Simulation summary

| Formula | Space group | Case | Theory | Result | observed |
|---|---|---|---|---|---|
| In3GaAlAs2Sb3 | Cm | - | MACE-MPA-0+D3(BJ) (machine-learned potential) | formation enthalpy -0.1 eV atom⁻¹ | - |
| gamma′-GaSe | - | under biaxial strain of -1.5% in the (0001) plane | HSE06+D3 | lattice constant a 3.715 angstrom; unit-cell parameter c 24.67 angstrom; D_calc 5.023 g/cc; average distance from each atom to its closest neighbor 2.443 angstrom; minimum first-shell distance around Ga 2.442 angstrom; first-shell Ga bond distance (max.) 2.445 angstrom | unstrained GaSe (hexagonal, P63/mmc): density 5.03 g/cm³ |